First-principles data

compound & symmetry & case & theory & remark & result \\
\hline
double perovskite Sr2AlTaO6 & Fm-3m & Na substituting for Ta, 1 in 4 & r2SCAN & doubtful: the moment doesn't fit the electron count, so bands are partly filled on this k-mesh & net magnetic moment of the simulation cell (spin only) 3.597 μB; largest on-site spin moment 0.334 μB \\
Sr5Pt2Sn & I4/mcm & Ca substituting for Sr (3-fold site), 10% Ca & r2SCAN & - & cell length a 8.212 angstrom; unit-cell parameter c 15.27 angstrom; ⟨d$_{NN}$⟩ (dopant site, 3-fold coordination) 3.098 angstrom; volume change per atom -1.569 % \\
Sc$_5$Ge$_3$ & P6$_3$/mcm & Ti on the Sc site (8-fold site), 1 of 20 replaced & r2SCAN & - & cell length a 7.920 angstrom; unit-cell parameter c 5.856 angstrom; ⟨d$_{NN}$⟩ (dopant site, 8-fold coordination) 2.817 angstrom; volume change per atom -1.180 % \\
MnGe & P6/mmm & - & PBEsol & - & E$_{form}$ -0.17 eV per atom \\
Nb$_8$As$_3$P$_5$ & Cmm2 & - & r2SCAN & - & cell length a 6.761 angstrom; lattice parameter b 6.772 angstrom; unit-cell parameter c 11.58 angstrom \\
Sn$_2$NbZrTe$_8$ & Pm & - & r2SCAN+D3(BJ) & - & cell length a 7.343 angstrom; lattice parameter b 3.891 angstrom; unit-cell parameter c 13.24 angstrom; density 6.332 g/cm³; avg. NN distance r$_{NN}$ 2.859 angstrom; cell angle beta (conventional cell) 90.17 deg \\
ScZrN2 & P4/mmm & Sb substituting for Sc, 1 in 8 & rMS-RPBEl & - & density of states within about 0.4 eV of the Fermi energy 0.219 states/eV per atom \\
CeBaN$_2$ & P6$_3$/mmc & (11-20) face, 5.5 Å thick film & PBEsol & - & theoretical E$_g$ (direct) 0.439 eV \\